DFT results

SmOCl (samarium oxide chloride) (space group R-3m) was studied in r2SCAN+rVV10, where its enthalpy of formation equals -3.45 eV per atom. Measurements on SmOCl (P4/nmm) find a formation enthalpy of -992 kJ/mol (298 K).
Within r2SCANh, SrLu2O4 (space group Pnma) is found to have an enthalpy of formation of -3.65 eV per atom.
SnMo2Ti (space group Ama2) (without spin polarization) was studied in DFT-r2SCAN, where its enthalpy of formation equals -0.18 eV per atom.
MoLaN3 (space group Pbcm) was studied in DFT-r2SCAN, where its enthalpy of formation equals -1.03 eV per atom.
Within DFT-PBE, LiSbF6 (lithium antimony hexafluoride) (space group P312) is found to have an enthalpy of formation of -2.48 eV per atom.
Within DFT-r2SCAN, SnY (space group Pnma) is found to have an enthalpy of formation of -0.84 eV per atom.
Na5Te3 (space group I4/m) was studied in r2SCAN+rVV10, where its enthalpy of formation equals -0.97 eV per atom.
Rb3BiCl6 (space group Fm-3m) was studied in r2SCAN+rVV10, where its enthalpy of formation equals -1.83 eV per atom.
Within DFT-r2SCAN, IrOs4CoRe2 (space group Amm2) is found to have an enthalpy of formation of -0.07 eV per atom.
Within DFT-r2SCAN, MgCsH3 (space group R-3m) is found to have an enthalpy of formation of -0.33 eV per atom.
Within DFT-r2SCAN, Os3W5B2C5 (space group R3m) (without spin polarization) is found to have an enthalpy of formation of -0.08 eV per atom.
HfCo2Si (space group Pnma) was studied in r2SCAN+rVV10, where its enthalpy of formation equals -0.55 eV per atom.
Within DFT-r2SCAN, Mo3TlS3 (space group P6_3/m) is found to have an enthalpy of formation of -0.68 eV per atom.
Ir3Mn3Ge2B (space group P-62m) was studied in DFT-r2SCAN, where its enthalpy of formation equals -0.22 eV per atom.
Within DFT-r2SCAN, CdMg3Sm2 (space group R-3m) is found to have an enthalpy of formation of -0.21 eV per atom.
Within DFT-PBE, In2Au3Tm (space group P-3m1) is found to have an enthalpy of formation of -0.49 eV per atom.